{"compound": "Zn at the coincidence interface of W(001) with TiN(001)", "system": "substituting on the most compressed W site, one solute atom per 0.80 nm², matched at 8:9 surface cells, rotated by 45°, TiN strained by -0.2% and -0.2%", "method": "DFT (r2SCAN)", "remark": "not checked against measurements; an idealized interface, with no sites tried inside the TiN", "segregation energy from substitutional solution in bulk tungsten (negative when the solute is bound) [eV]": -1.60}